DFT results

When fluorinated monoclinic HfO2(001) carrying 7.6 μ-F per nm², after 7.6 HF per nm² have adsorbed (1.05 nm² supercell) is calculated with r2SCAN+rVV10 (remark: a rebuilt layer, which a real surface needn't reach; from a provisional projection; the starting surface has a lower form), the mean ICOHP for F-Hf pairs where the added F binds to 1 Hf is -5.76 eV and the average F–Hf ICOBI of added F atoms coordinated to 1 Hf is 0.63.